DFT results

| compound | symmetry | functional | result |
|---|---|---|---|
| Ba3Sr2Ga2 | #12 | r²SCAN | plasma frequency ωp 1.42 eV; rms Fermi velocity ⟨v_F²⟩^(1/2) 2.12 ×10⁵ m/s; ρ0λ product 56.0 ×10⁻¹⁶ Ω m²; ħω_p,min 1.27 eV; ωp,max 1.53 eV; ρλ product along the best axis 52.0 ×10⁻¹⁶ Ω m² |
| MgTiPt2 | P4/mmm | r²SCAN | imaginary part of the dielectric constant due to interband transitions at 0.5 eV 55; imaginary part of the dielectric constant due to interband transitions at 0.75 eV 61; imaginary part of the dielectric constant due to interband transitions at 1 eV 47; imaginary part of the dielectric constant due to interband transitions at 1.25 eV 38; imaginary part of the dielectric constant due to interband transitions at 1.5 eV 32; imaginary part of the dielectric constant due to interband transitions at 2 eV 18 |
| Sc2NbRu3 | #65 | r²SCAN | second-order elastic constant C44 73.7 GPa; second-order elastic constant C55 72.4 GPa; second-order elastic constant C66 126 GPa |
| LaPdSi | P63/mmc | r²SCAN | bulk modulus B0 96 GPa |
| MgZr2Nb | #12 | r²SCAN | density of states at the Fermi level 0.88 per eV per atom |
| Cu4Ge3SiO12 | #25 | r2SCAN+U+rVV10 | net magnetic moment μ 0.00 μ_B/atom |
| Rh7Al | Fm-3m | r²SCAN | unscreened Drude plasma energy 7.42 eV; plasmonic quality factor −ε1/ε2 at 633 nm 1.2; solar absorptance of an opaque sample 19 %; light transmittance τv of a 10 nm layer 15 %; mean imaginary part of the interband dielectric function from 800 to 2500 nm 62 |
| Ag7Zn2InSb2 | #65 | r²SCAN | plasma frequency ωp 5.08 eV; rms Fermi velocity ⟨v_F²⟩^(1/2) 8.34 ×10⁵ m/s; ρ0λ product 16.8 ×10⁻¹⁶ Ω m²; ħω_p,min 4.40 eV; ωp,max 5.80 eV; ρλ product along the best axis 13.4 ×10⁻¹⁶ Ω m² |